Relaxed structures from a DFT study of a Ga dangling bond (backed by three N) near the interface of SiO2 on the polar faces of GaN

They can include metastable forms and reference structures, such as a clean host or a free molecule. Learned potentials proposed many of the starting structures, and made any amorphous part.

A reaction's end (ClGa79H6N75O73Si33, net moment 1 μB), relaxed in HSE06:
267
Lattice="11.4786 0 0 -0.4415 11.4701 0 0.483 -0.349 25.1699" pbc="T T T"
N 8.454 7.226 0.513
N 2.298 8.879 0.451
N 4.587 11.136 0.612
N 9.377 4.206 0.708
N 3.218 5.757 0.72
N 0.116 6.505 0.723
N 5.405 8.034 0.698
N 6.242 4.901 0.752
N 10.705 9.586 0.834
N 1.887 0.487 0.854
N 10.306 1.21 0.914
N 7.191 1.946 0.906
N 1.004 3.491 0.856
N 7.714 10.371 0.854
N 4.104 2.74 0.968
Ga 4.069 9.372 1.228
Ga 8.007 5.454 1.268
Ga 1.876 7.086 1.27
Ga 10.249 7.758 1.258
Ga 7.194 8.566 1.33
Ga 1.022 10.116 1.325
Ga 6.753 0.133 1.389
Ga 3.714 0.904 1.361
Ga 8.971 2.454 1.441
Ga 2.759 4.017 1.436
Ga 11.118 4.763 1.366
Ga 4.992 6.223 1.376
Ga 0.557 1.726 1.502
Ga 5.872 3.205 1.527
Ga 9.448 10.91 1.497
N 10.245 7.791 3.246
N 4.085 9.333 3.225
N 6.745 0.135 3.348
N 3.672 0.906 3.337
N 11.141 4.741 3.323
N 8.052 5.511 3.257
N 4.979 6.272 3.315
N 1.892 7.064 3.251
N 7.184 8.55 3.281
N 1.016 10.086 3.285
N 0.577 1.693 3.421
N 8.946 2.454 3.392
N 5.861 3.206 3.44
N 2.76 3.994 3.369
N 9.411 10.86 3.419
Ga 3.208 5.786 3.948
Ga 0.115 6.539 3.904
Ga 8.501 7.275 3.935
Ga 5.407 8.064 3.923
Ga 2.342 8.831 3.933
Ga 10.736 9.555 3.947
Ga 1.905 0.392 3.966
Ga 10.282 1.185 4.023
Ga 7.184 1.915 4.007
Ga 4.076 2.695 4.002
Ga 0.994 3.49 3.996
Ga 9.369 4.256 3.962
Ga 6.309 5.012 3.978
Ga 7.629 10.329 3.969
Ga 4.538 11.094 3.961
N 1.89 0.387 5.918
N 7.169 1.922 5.941
N 0.993 3.469 5.927
N 9.366 4.252 5.912
N 6.298 5.01 5.925
N 3.221 5.771 5.894
N 0.123 6.531 5.877
N 8.502 7.284 5.897
N 5.42 8.057 5.894
N 2.344 8.834 5.894
N 10.742 9.563 5.899
N 7.63 10.329 5.923
N 4.54 11.097 5.923
N 10.282 1.169 5.968
N 4.07 2.7 5.951
Ga 8.934 2.457 6.529
Ga 5.853 3.222 6.547
Ga 11.144 4.739 6.524
Ga 1.901 7.045 6.507
Ga 10.266 7.797 6.535
Ga 9.41 10.825 6.54
Ga 6.751 0.134 6.562
Ga 3.645 0.899 6.553
Ga 0.59 1.678 6.562
Ga 2.745 4.002 6.554
Ga 8.048 5.516 6.584
Ga 4.976 6.278 6.567
Ga 7.184 8.552 6.564
Ga 4.107 9.318 6.569
Ga 1.01 10.087 6.571
N 1.924 7.045 8.439
N 6.761 0.136 8.517
N 3.638 0.898 8.503
N 0.605 1.664 8.518
N 8.918 2.449 8.454
N 5.84 3.224 8.492
N 2.715 4.011 8.495
N 11.14 4.716 8.467
N 8.027 5.508 8.546
N 4.979 6.272 8.53
N 10.261 7.796 8.49
N 7.197 8.554 8.527
N 4.123 9.315 8.543
N 1.011 10.091 8.547
N 9.431 10.808 8.489
Ga 10.265 1.17 9.005
Ga 0.154 6.518 9.001
Ga 7.161 1.945 9.121
Ga 4.047 2.725 9.053
Ga 9.371 4.216 9.108
Ga 2.33 8.799 9.139
Ga 4.544 11.132 9.118
Ga 1.904 0.391 9.227
Ga 0.971 3.456 9.177
Ga 6.256 4.981 9.221
Ga 3.208 5.771 9.181
Ga 8.509 7.28 9.19
Ga 5.459 8.026 9.192
Ga 10.744 9.543 9.202
Ga 7.67 10.339 9.157
N 10.231 1.179 10.88
N 3.986 2.751 10.935
N 0.211 6.513 10.875
N 9.356 4.195 11.038
N 7.122 1.951 11.07
N 3.222 5.756 11.119
N 2.373 8.812 11.092
N 7.739 10.364 11.103
N 4.536 11.149 11.099
N 0.891 3.42 11.194
N 6.205 4.948 11.225
N 8.507 7.259 11.172
N 5.485 8.052 11.204
N 10.787 9.484 11.243
N 1.928 0.398 11.288
Ga 4.134 9.34 11.461
Ga 8.919 2.412 11.648
Ga 11.096 4.827 11.594
Ga 6.799 0.155 11.692
Ga 3.747 1.043 11.73
Ga 0.431 1.566 11.691
Ga 5.715 3.112 11.707
Ga 8.009 5.43 11.727
Ga 10.342 7.597 11.664
Ga 9.534 10.906 11.663
Ga 2.708 3.978 11.78
Ga 1.886 7.006 11.803
Ga 4.923 6.272 11.941
Ga 7.268 8.616 11.869
Ga 1.088 10.027 11.935
O 10.619 5.996 13.066
O 10.965 0.329 13.165
O 4.865 2.023 13.194
H 2.716 3.827 13.302
O 6.651 -0.175 13.431
O 8.949 1.984 13.407
O 8.159 5.158 13.501
O 7.414 8.939 13.656
O 1.45 9.721 13.685
O 4.876 6.448 13.762
Si 9.829 0.925 14.233
Si 9.538 5.527 14.21
Si 7.086 10.349 14.384
O 8.509 11.116 14.72
Si 4.937 2.355 14.809
O 6.013 3.582 14.904
O 3.065 7.957 14.878
O 10.116 4.26 15.002
H 0.76 6.494 14.978
Si 2.371 9.422 14.961
O 3.582 10.512 14.966
Si 3.967 6.622 15.083
O 9.414 6.853 15.123
O 2.977 5.326 15.17
O 10.578 1.678 15.446
O 3.481 2.777 15.366
O 0.986 3.459 15.641
O 5.426 1.121 15.712
O 6.132 10.205 15.699
Si 10.895 3.196 15.928
Si 2.507 3.958 15.896
O 7.293 5.806 16.015
Si 4.754 11.009 15.976
Si 6.74 4.27 16.179
Cl 0.565 6.562 16.243
O 1.558 9.56 16.34
Si 8.434 6.932 16.386
O 4.766 6.754 16.525
O 7.893 3.281 16.712
O 8.161 8.512 16.664
O 10.509 9.822 16.879
O 5.6 4.407 17.325
O 10.356 3.316 17.467
O 2.603 4.167 17.47
Si 0.51 9.619 17.542
Si 9.02 9.62 17.495
O 4.263 10.761 17.495
O 8.131 10.96 17.683
Si 5.267 5.913 17.847
O 9.089 6.432 17.781
Si 8.826 3.186 18.043
O 0.571 8.288 18.479
O 0.9 10.889 18.488
O 6.607 6.408 18.667
O 8.572 1.808 18.825
Si 2.743 4.871 18.897
O 4.064 5.815 18.913
Si 4.895 -0.205 19.023
Si 8.024 0.302 18.99
Si 8.151 5.958 19.021
O 9.353 9.168 19.017
O 6.434 0.251 19.145
O 8.379 4.354 19.082
O 1.468 5.816 19.221
O 3.999 1.125 19.278
Si 1.038 7.308 19.682
O 2.905 3.63 19.899
Si 1.202 -0.139 20.045
O 4.05 10.028 20.018
O 1.668 1.386 20.32
Si 3.143 2.087 20.274
O 2.348 7.975 20.344
O 8.164 11.073 20.338
O 8.644 6.623 20.398
Si 9.439 10.089 20.353
O 10.706 11.081 20.465
O 11.267 7.114 20.715
Si 2.901 9.363 20.964
O 1.677 10.413 20.999
Si 9.779 7.355 21.292
O 9.493 8.94 21.472
O 3.984 2.212 21.645
O 5.358 0.063 22.346
O 3.265 8.991 22.51
Si 4.831 1.498 22.802
O 9.627 6.749 22.81
O 5.745 8.975 23.423
O 4.931 4.515 23.501
O 1.145 7.663 23.523
O 6.029 2.267 23.582
O 9.787 2.254 23.623
O 8.362 4.431 23.649
O 11.058 4.62 23.555
O 2.335 5.057 23.566
O 6.967 6.581 23.667
O 7.785 -0.234 23.827
O 1.114 1.206 23.752
O 4.269 6.94 23.816
O 8.327 8.65 23.836
Si 2.296 8.728 23.801
Ga 5.599 10.714 23.787
O 9.904 10.67 23.843
O 3.687 1.056 23.936
Ga 0.774 5.914 23.931
Si 8.521 7.064 23.943
O 1.629 10.22 23.887
Ga 6.602 4.025 23.97
Ga 10.848 0.91 24.109
Si 9.793 3.79 24.054
Si 3.78 5.408 24.093
Si 5.733 7.577 24.1
Si 2.308 0.298 24.266
Si 8.441 10.181 24.257
H 1.495 3.084 25.004
H 11.134 9.361 24.989
H 7.646 1.562 25.052
H 4.668 2.404 25.124

A reaction's end (ClGa79H6N75O73Si33, net moment 1 μB), relaxed in HSE06:
267
Lattice="11.4786 0 0 -0.4415 11.4701 0 0.483 -0.349 25.1699" pbc="T T T"
N 2.301 8.853 0.437
N 8.455 7.211 0.515
N 4.589 11.115 0.609
N 9.376 4.188 0.699
N 6.244 4.884 0.744
N 3.22 5.737 0.713
N 0.114 6.484 0.716
N 5.408 8.014 0.689
N 1.004 3.471 0.849
N 10.704 9.566 0.826
N 1.881 0.46 0.851
N 10.307 1.194 0.906
N 7.189 1.929 0.9
N 7.714 10.357 0.852
N 4.103 2.725 0.968
Ga 4.068 9.35 1.218
Ga 3.712 0.885 1.349
Ga 8.008 5.437 1.263
Ga 1.876 7.065 1.26
Ga 10.25 7.739 1.254
Ga 7.193 8.551 1.326
Ga 1.023 10.089 1.315
Ga 6.752 0.118 1.387
Ga 8.969 2.436 1.432
Ga 2.757 3.999 1.432
Ga 11.117 4.743 1.358
Ga 4.992 6.205 1.368
Ga 0.557 1.706 1.496
Ga 5.872 3.189 1.523
Ga 9.45 10.893 1.49
N 8.047 5.497 3.25
N 1.887 7.046 3.244
N 10.239 7.775 3.24
N 4.079 9.317 3.216
N 6.74 0.122 3.344
N 3.668 0.89 3.326
N 11.135 4.724 3.314
N 4.974 6.256 3.307
N 7.178 8.537 3.276
N 1.011 10.067 3.276
N 0.571 1.677 3.414
N 8.94 2.439 3.382
N 5.857 3.192 3.434
N 2.756 3.979 3.364
N 9.407 10.846 3.411
Ga 3.204 5.771 3.942
Ga 0.108 6.523 3.897
Ga 8.494 7.26 3.93
Ga 5.401 8.049 3.914
Ga 2.336 8.813 3.925
Ga 10.73 9.54 3.938
Ga 1.901 0.375 3.954
Ga 10.275 1.171 4.015
Ga 7.18 1.902 4.004
Ga 4.072 2.679 3.993
Ga 0.988 3.474 3.987
Ga 9.362 4.24 3.953
Ga 6.304 4.998 3.973
Ga 7.624 10.316 3.962
Ga 4.532 11.079 3.953
N 1.882 0.373 5.905
N 7.16 1.913 5.938
N 4.064 2.686 5.941
N 0.984 3.457 5.916
N 9.355 4.24 5.9
N 6.289 4.999 5.918
N 3.213 5.76 5.888
N 0.11 6.517 5.869
N 8.487 7.271 5.892
N 5.406 8.045 5.884
N 2.334 8.819 5.889
N 10.73 9.551 5.889
N 7.619 10.32 5.915
N 4.53 11.084 5.915
N 10.268 1.159 5.959
Ga 3.637 0.887 6.543
Ga 0.579 1.663 6.545
Ga 8.925 2.451 6.531
Ga 5.843 3.213 6.545
Ga 2.738 3.986 6.539
Ga 11.13 4.723 6.514
Ga 1.887 7.028 6.499
Ga 10.252 7.786 6.525
Ga 9.398 10.814 6.531
Ga 6.74 0.126 6.556
Ga 8.039 5.5 6.582
Ga 4.97 6.267 6.56
Ga 7.168 8.544 6.551
Ga 4.097 9.306 6.56
Ga 0.996 10.075 6.556
N 1.902 7.026 8.436
N 6.744 0.134 8.511
N 3.626 0.889 8.494
N 0.589 1.648 8.495
N 8.907 2.452 8.458
N 5.828 3.222 8.49
N 2.71 3.996 8.478
N 11.123 4.697 8.452
N 8.017 5.493 8.543
N 4.974 6.265 8.525
N 10.235 7.789 8.477
N 7.164 8.556 8.509
N 4.105 9.308 8.538
N 0.993 10.082 8.532
N 9.414 10.799 8.479
Ga 10.251 1.163 8.992
Ga 4.038 2.714 9.049
Ga 0.115 6.495 8.985
Ga 7.149 1.945 9.116
Ga 9.366 4.217 9.14
Ga 2.311 8.793 9.101
Ga 7.652 10.334 9.146
Ga 4.53 11.125 9.113
Ga 1.889 0.384 9.206
Ga 0.961 3.44 9.153
Ga 6.25 4.975 9.233
Ga 3.208 5.749 9.152
Ga 8.469 7.277 9.167
Ga 5.439 8.019 9.197
Ga 10.726 9.534 9.191
N 10.214 1.175 10.867
N 3.982 2.742 10.933
N 0.153 6.507 10.854
N 7.109 1.956 11.062
N 0.907 3.38 11.133
N 9.358 4.209 11.081
N 3.209 5.751 11.098
N 8.427 7.281 11.117
N 2.34 8.791 11.064
N 7.716 10.371 11.09
N 4.515 11.14 11.103
N 6.191 4.951 11.24
N 5.445 8.051 11.22
N 10.768 9.485 11.239
N 1.918 0.382 11.262
Ga 4.095 9.336 11.464
Ga 8.909 2.417 11.637
Ga 1.851 6.996 11.568
Ga 10.258 7.609 11.637
Ga 6.785 0.163 11.681
Ga 3.729 1.037 11.718
Ga 0.424 1.558 11.658
Ga 5.706 3.115 11.72
Ga 11.118 4.819 11.693
Ga 9.514 10.908 11.652
Ga 2.688 3.961 11.767
Ga 8.004 5.457 11.772
Ga 7.235 8.631 11.865
Ga 1.073 10.032 11.921
Ga 4.906 6.264 11.971
O 10.257 6.203 12.948
O 10.969 0.334 13.15
O 4.871 2.067 13.213
H 0.752 5.101 13.155
H 2.761 3.902 13.299
O 6.669 -0.115 13.43
O 8.95 2.003 13.397
O 8.002 5.29 13.585
O 7.421 8.993 13.65
O 1.66 9.758 13.617
Cl 1.347 6.718 13.705
O 4.805 6.434 13.796
Si 9.852 0.963 14.219
Si 9.428 5.639 14.226
Si 7.101 10.407 14.383
O 8.527 11.166 14.738
Si 4.942 2.43 14.821
O 6.015 3.658 14.918
O 10.121 4.328 14.868
Si 2.462 9.52 14.985
O 3.569 10.705 15.037
O 3.309 8.143 15.073
Si 4.057 6.71 15.202
O 3.477 2.874 15.35
O 9.543 6.849 15.293
O 10.644 1.766 15.38
O 3.032 5.474 15.511
O 0.982 3.662 15.637
O 6.146 10.283 15.698
O 5.464 1.233 15.76
Si 10.898 3.303 15.851
Si 2.525 4.02 15.985
Si 4.794 11.118 16.013
O 7.395 5.788 16.11
Si 6.764 4.277 16.213
O 1.495 9.581 16.264
Si 8.499 6.935 16.504
O 4.954 6.829 16.585
O 7.884 3.24 16.726
O 8.152 8.505 16.732
O 10.48 9.843 16.869
O 10.35 3.408 17.39
O 5.627 4.42 17.36
Si 0.487 9.585 17.5
Si 9.012 9.634 17.528
O 4.332 10.83 17.532
O 2.572 4.009 17.58
O 8.109 10.96 17.719
Si 5.315 5.924 17.899
O 9.136 6.473 17.913
Si 8.856 3.193 18.029
O 0.551 8.164 18.296
O 0.902 10.793 18.515
O 8.671 1.809 18.824
O 6.63 6.383 18.771
Si 2.748 4.844 18.936
O 4.048 5.816 18.886
Si 8.056 0.331 19.027
O 9.396 9.196 19.043
Si 4.938 -0.156 19.065
O 8.405 4.337 19.095
Si 8.174 5.941 19.105
O 6.47 0.327 19.216
O 1.47 5.798 19.214
O 4.027 1.165 19.309
Si 1.019 7.304 19.593
Si 1.221 -0.138 20.045
O 2.938 3.671 20.01
O 4.081 10.052 20.024
O 2.301 8.055 20.223
O 1.664 1.405 20.257
Si 3.143 2.102 20.301
Si 9.466 10.104 20.387
O 8.197 11.094 20.37
O 8.649 6.588 20.495
O 10.736 11.089 20.504
O 11.267 7.154 20.661
Si 2.906 9.378 20.933
O 1.727 10.476 21.026
Si 9.808 7.363 21.318
O 9.504 8.945 21.497
O 3.95 2.178 21.694
O 5.36 0.042 22.352
O 3.252 8.927 22.462
Si 4.832 1.471 22.822
O 9.687 6.766 22.846
O 5.734 8.954 23.412
O 4.936 4.494 23.494
O 11.066 4.588 23.544
O 1.143 7.637 23.511
O 6.034 2.246 23.589
O 9.788 2.231 23.616
O 8.368 4.413 23.634
O 2.338 5.04 23.56
O 1.123 1.175 23.739
O 6.984 6.565 23.657
O 7.788 -0.25 23.821
O 4.279 6.916 23.808
O 8.316 8.636 23.837
Si 2.303 8.694 23.776
O 9.907 10.65 23.841
Ga 5.605 10.691 23.789
Ga 0.772 5.891 23.925
Si 8.535 7.053 23.946
O 1.655 10.191 23.871
O 3.702 1.021 23.965
Si 9.795 3.768 24.045
Ga 6.608 4.008 23.965
Ga 10.855 0.891 24.101
Si 3.785 5.386 24.086
Si 5.743 7.556 24.09
Si 2.314 0.268 24.263
Si 8.443 10.166 24.256
H 7.641 1.545 25.046
H 1.497 3.066 24.997
H 11.132 9.339 24.981
H 4.67 2.394 25.125
